Calculated properties

Calculations on C on Si's site near the interface of nitrided SiO2 on the polar faces of 4H-SiC (0.9 Å into the amorphous SiO2 from interface 2, the C face, (000-1), of 4H-SiC against nitrided SiO2, at a site bonded to 1 C + 3 O) with TASK (remark: one site in one model; shallow levels aren't counted; includes a wider rearrangement of the stack) yield a charge state stable throughout the bandgap of 4H-SiC of 0.00 e.